First-principles data

ordered PtAs0.5P1.5 (P21)
functional: HSE06
calculated band gap: 1.40 eV